First-principles data

Experimentally, PbO2 (β, P42/mnm) has a formation enthalpy of -66.12 kcal/mol (298 K). plumbic oxide in #62 was studied in GGA-PBEsol, where its ΔHf equals -0.87 eV/atom.
Cr3Sn in #223 was studied in SOGGA, where its ΔHf equals 0.18 eV/atom.